Simulation summary

Task: estimate the PET-MAD-S 1.6+D3(BJ) (machine-learned potential) result for InGaAlSb3 [P3m1] (remark: without LO-TO splitting).
Answer: highest-frequency Γ mode without LO–TO splitting 319 cm-1